Computed values

formula & space group & system & functional & result \\
\hline
hafnium copper silicide (HfCuSi$_2$) & No. 129 & - & r2SCAN+SOC & density of states within about 0.2 eV of the Fermi level 0.373 states/eV per atom \\
MgYPt$_4$ intermetallic & No. 216 & on the lattice of MgYNi4 & r2SCAN meta-GGA & density of states within about 0.2 eV of the Fermi level 0.343 states/eV per atom \\
C$_2$N$_3$Nb$_2$W$_3$ & No. 156 & - & DFT (PBEsol) & density of states within about 0.2 eV of the Fermi level 0.204 states/eV per atom; shear modulus (Hill average) 241.1 GPa; Young's modulus (Hill average) 594.5 GPa; elastic constant C11 674.1 GPa; elastic constant C12 200.9 GPa; elastic constant C13 196.0 GPa \\
molybdenum tungsten nitride (MoW$_2$N$_3$) & No. 8 & - & TASK & density of states within about 0.2 eV of the Fermi level 0.479 states/eV per atom \\
Au2Pd3In & P-6m2 & - & r2SCAN meta-GGA & density of states within about 0.2 eV of the Fermi level 1.171 states/eV per atom; Drude plasma energy (mean over directions) 4.662 eV; Drude plasma energy (in the basal plane) 4.895 eV; Drude plasma energy (along c) 4.158 eV; resistivity times mean free path, ρλ (mean over directions) 8.283 10⁻¹⁶ Ω m²; resistivity times mean free path, ρλ (in the basal plane) 6.675 10⁻¹⁶ Ω m² \\
zinc indium nitride (Zn$_2$InN) & No. 166 & - & r2SCAN meta-GGA & density of states within about 0.2 eV of the Fermi level 0.233 states/eV per atom; mean Fermi velocity 5.941 10⁵ m/s; Drude plasma energy (mean over directions) 4.873 eV; Drude plasma energy (in the basal plane) 5.472 eV; resistivity times mean free path, ρλ (mean over directions) 17.69 10⁻¹⁶ Ω m²; resistivity times mean free path, ρλ (in the basal plane) 16.36 10⁻¹⁶ Ω m² \\
NbCr$_3$ intermetallic & No. 71 & - & TM & density of states within about 0.2 eV of the Fermi level 0.612 states/eV per atom; mean Fermi velocity 5.021 10⁵ m/s \\
ScTa3Nb4 & P4/mmm & - & DFT (PBEsol) & density of states within about 0.2 eV of the Fermi level 1.520 states/eV per atom \\